First-principles data

- YSc2Pd4In in No. 166, (10-10) face, 4.0 Å film: r2SCAN DOS near EF (about ±0.2 eV) 0.686 states/eV per atom
- HfNbTi2O8 in Cmmm, (100) surface, 9.9 Å film: r2SCAN DOS near EF (about ±0.2 eV) 0.205 states/eV per atom, spin polarization ratio near the Fermi energy 95.73 %, largest atomic spin magnetic moment 0.517 Bohr magnetons
- FeCoPtNi in No. 160, (11-20) face, 3.9 Å film: PBEsol DOS near EF (about ±0.2 eV) 1.332 states/eV per atom, spin polarization ratio near the Fermi energy -61.60 %, largest atomic spin magnetic moment 2.964 Bohr magnetons
- ScNbRuRh in No. 216, (110) face, 11.2 Å film: r2SCAN-L DOS near EF (about ±0.2 eV) 0.704 states/eV per atom